Ba2ZnMoO6 (Fm-3m), (100) surface, ending in O over 2 Ba, from the bulk band edges | hybrid DFT (HSE06) | ionization energy 4.8 eV
InMoO4 (P-3m1), (0001) surface, ending in half a plane of In over O, from the bulk band edges | r²SCAN+U | ionization energy 7.2 eV
Mg3HgSe4(100) surface (Pmn21), top layer Mg2Se2, then MgHgSe2, from the bulk band edges | r²SCAN+rVV10 | ionization energy 6.2 eV
Ag2CdGeS4(110) surface (Pna21), top layer S, then Ag3GeS, from the bulk band edges | DFT (r2SCAN) | ionization energy 6.2 eV
Y2O2(CN2) (P-3m1), (01-11) facet, top layer O, then N, from the bulk band edges | DFT (r2SCAN) | ionization energy 5.9 eV
TlCuHfS3(010) surface (Cmcm), top layer Tl, then 2 S, from the bulk band edges | hybrid DFT (HSE06) | ionization energy 4.5 eV
cubic spinel ZnGa2O4(111) surface, top layer a half layer of Ga, then Zn, from the bulk band edges | DFT (r2SCAN) | ionization energy 5.5 eV
Cu2Ga2Te3S(20-1) surface (C2), top layer Te, then Ga, from the bulk band edges | hybrid DFT (HSE06) | ionization energy 5.2 eV
skutterudite IrP3(310) surface, top layer a half layer of Ir, then P, from the bulk band edges | hybrid DFT (HSE06) | ionization energy 4.2 eV
Bi2OS2(150) surface (Cmc21), top layer BiS, then Bi, from the bulk band edges | hybrid DFT (HSE06) | ionization energy 5.3 eV
AgP15(1-10) surface (P-1), top layer AgP3, then 2 P, from the bulk band edges | hybrid DFT (HSE06) | ionization energy 5.4 eV
LaMnSbO6(11-20) surface (P312), top layer O, then O and O, from the bulk band edges | r²SCAN+U | ionization energy 7.4 eV
LiSbF4(110) surface (P213), top layer SbF, then F, from the bulk band edges | hybrid DFT (HSE06) | ionization energy 8.4 eV
alpha-ZnP2O6 (C2/c), (010) surface, ending in 2 O over Zn, from the bulk band edges | DFT (r2SCAN) | ionization energy 10.2 eV
CaPdTeO6(10-10) surface (P-31c), top layer Pd (out of PdTe), then a half layer of O, a half layer of O, Te (out of PdTe) and Ca2O4, from the bulk band edges | DFT (r2SCAN) | ionization energy 6.7 eV
LaSiO3F(10-12) surface (P-62c), top layer F, then SiO2, from the bulk band edges | DFT (r2SCAN) | ionization energy 7.3 eV
SbF5(100) surface (C2/c), top layer F, then F and SbF, from the bulk band edges | hybrid DFT (HSE06) | ionization energy 12.2 eV
Pr2Ti2O5S2(001) surface (I4/mmm), top layer S, then Pr, from the bulk band edges | DFT (r2SCAN) (remark: 4f levels left out) | ionization energy 6.3 eV
fresnoite-type Ba2VSi2O8(110) surface, top layer Ba, then 2 O, from the bulk band edges | hybrid DFT (HSE06) | ionization energy 4.4 eV
C28H28Cu2I2N6S2 (P-1), (001) surface, ending in 2 H (out of CH2) over half a plane of H, N, C, C, C, S (out of HS) and CH, from the bulk band edges | hybrid DFT (HSE06) | ionization energy 5.0 eV
AgBiFe2O6(O2) (P1), (-112) facet, top layer Bi, then O, from the bulk band edges | hybrid DFT (HSE06) | ionization energy 5.6 eV
BaSrMgSbP(010) surface (Cmc21), top layer Ba, then P, from the bulk band edges | hybrid DFT (HSE06) | ionization energy 2.3 eV
Zn5Se4S(11-20) surface (R3m), top layer Zn5Se4S, then Zn5Se4S, from the bulk band edges | hybrid DFT (HSE06) | ionization energy 6.3 eV
Tl2Cu2Hf3Se8 (C2/m), (100) surface, ending in Se over Tl, from the bulk band edges | hybrid DFT (HSE06) | ionization energy 5.7 eV
Al7S10 (R32), (11-20) surface, ending in S over 2 S, from the bulk band edges | DFT (r2SCAN) | ionization energy 6.2 eV
nordenskiöldine (CaSn(BO3)2), (0001) facet, top layer a half layer of Ca, then BO3, from the bulk band edges | hybrid DFT (HSE06) | ionization energy 5.8 eV
matlockite-type PrOCl(103) surface, top layer Cl, then PrO, from the bulk band edges | DFT (r2SCAN) (remark: 4f levels left out) | ionization energy 6.5 eV
BaAs2(011) surface (Pc), top layer As, then Ba, from the bulk band edges | hybrid DFT (HSE06) | ionization energy 4.0 eV
Ba3Ta2O8(0001) surface (R-3m), top layer Ba, then 3 O, from the bulk band edges | hybrid DFT (HSE06) | ionization energy 5.5 eV
orthorhombic perovskite LaTmO3(001) surface, top layer 2 O, then O, from the bulk band edges | hybrid DFT (HSE06) (remark: 4f levels left out) | ionization energy 6.3 eV
Ti3Sn7O20(010) surface (Cmmm), top layer 5 O, then Ti3Sn7O10, from the bulk band edges | hybrid DFT (HSE06) | ionization energy 8.7 eV
BeZnGe2As4(110) surface (I-4), top layer As, then ZnGe, from the bulk band edges | hybrid DFT (HSE06) | ionization energy 5.2 eV